First-principles data

WOsSi (space group Pnma)
functional: r2SCAN
shear modulus G: 98 GPa
modulus of elasticity: 265 GPa

Ba2LuUO6 (space group #225)
functional: r2SCAN+U
shear modulus G: 71 GPa
modulus of elasticity: 180 GPa

LiSbF6 (space group R-3)
functional: PBE
shear modulus G: 13.1 GPa
modulus of elasticity: 29 GPa

ZrIr2 (space group #227)
functional: r2SCAN
shear modulus G: 132.5 GPa
modulus of elasticity: 341 GPa